Calculated properties

Q: What does SevenNet-l3i5 (machine-learned potential) give for Ba₂Cu₂CoO₂Se₂ (I4/mmm)?
A: The bulk modulus B is 62 GPa.

Q: What does PET-OMAD-S (machine-learned potential) give for AgAlGeSe₄ (I-4)?
A: The bulk modulus B is 35 GPa.

Q: What does PET-OMat-S (machine-learned potential) give for GaAl₂P₃ (P3m1)?
A: The bulk modulus B is 80 GPa.

Task: estimate the MACE-MPA-0 (machine-learned potential) result for YVNi₂Sn₂ (R3m).
Answer: bulk modulus B 92 GPa

Q: What does Stillinger-Weber (force field) give for Hg₃Zn₃S₂Se₄ (P3m1)?
A: The bulk modulus B is 65 GPa.

Q: What does r²SCAN give for Rh2Sn3Pb (Fmm2)?
A: The bulk modulus B is 113 GPa.

Q: What does r²SCAN give for CoMn (P4/mmm) (on the lattice of IrMn) (remark: doubtful)?
A: The bulk modulus B is 66 GPa.

Task: estimate the PET-OMAD-S (machine-learned potential) result for Cs2TlAlCl6 (P4/mmm).
Answer: bulk modulus B 20 GPa

Q: What does PET-OMat-S (machine-learned potential) give for CoPtAuAgSn₄ (Cm)?
A: The bulk modulus B is 83 GPa.

Q: What does HSE give for MgHf₃N₄ (Pm-3m)?
A: The bulk modulus B is 262 GPa.

Task: estimate the r²SCAN result for TiCoAl₂ (P4/mmm).
Answer: bulk modulus B 149 GPa

Q: What does r²SCAN give for Os4Rh5 (I4/mmm)?
A: The bulk modulus B is 334 GPa.

Task: estimate the PET-OMat-S (machine-learned potential) result for MgHg5Se2Te4 (P3m1).
Answer: bulk modulus B 35 GPa

Q: What does GGA-PBEsol give for KLaHf2O6 (P4/mmm) (on the lattice of KLaTi2O6)?
A: The bulk modulus B is 317 GPa.

Q: What does PET-OMat-S (machine-learned potential) give for NaAgTlAlS₄ (I-4)?
A: The bulk modulus B is 43 GPa.

Task: estimate the SevenNet-0 (machine-learned potential) result for Ti₄FePd₃ (P4/mmm).
Answer: bulk modulus B 158 GPa

Task: estimate the MACE-MPA-0 (machine-learned potential) result for Cd₅Hg₂Te₇ (R3m).
Answer: bulk modulus B 34 GPa

Q: What does SevenNet-l3i5 (machine-learned potential) give for Co₇NiGe₄ (C2/m)?
A: The bulk modulus B is 200 GPa.

Task: estimate the PET-MAD-S 1.6 (machine-learned potential) result for Pb₇S₆Se (R-3).
Answer: bulk modulus B 55 GPa

Task: estimate the GGA-PBEsol result for Ti4C2TeSe (P-6m2).
Answer: bulk modulus B 164 GPa

Q: What does GGA-PBEsol give for W₄MoGe₃ (I4/mcm) (on the lattice of Nb4MoGe3)?
A: The bulk modulus B is 177 GPa.

Task: estimate the PET-OMat-S (machine-learned potential) result for Pd₇Pb (Fm-3m).
Answer: bulk modulus B 142 GPa

Q: What does GGA-PBEsol give for Ti₃NiTe₆ (R-3)?
A: The bulk modulus B is 64 GPa.

Q: What does r²SCAN give for Pt2PdCo3 (P3m1)?
A: The bulk modulus B is 213 GPa.

Task: estimate the MACE-MPA-0 (machine-learned potential) result for ZrV₂Ti₃Ge₂Si (Amm2).
Answer: bulk modulus B 144 GPa

Q: What does GGA-PBEsol give for CoRh (Pnma)?
A: The bulk modulus B is 238 GPa.

Task: estimate the rVV10 result for InBi3STe5 (Cm).
Answer: bulk modulus B 26 GPa

Task: estimate the optPBE-vdW result for NiCl₂ (P2₁/c).
Answer: bulk modulus B 22 GPa
In experiments on NiCl2 (R-3m), the bulk modulus is 25.3 GPa.

Task: estimate the r²SCAN result for LaTlSeTe (R3m).
Answer: bulk modulus B 32 GPa

Q: What does r²SCAN give for Cu4ZnAl (C2/m) (remark: doubtful: it relaxed to a cell whose proportions differ from the given one's by over 8%)?
A: The bulk modulus B is 145 GPa.

Task: estimate the GFN1-xTB (tight binding) result for SnSi₅ (R32) (on the lattice of GeSi5).
Answer: bulk modulus B 96 GPa

Task: estimate the GGA-PBEsol result for B₄N₃P (Amm2).
Answer: bulk modulus B 284 GPa